First-principles data

crystal; space group; system; functional; electron affinity [eV]
SiSe; Cmc21; two-dimensional crystal, 2 layers; r2SCAN+D4; 4.15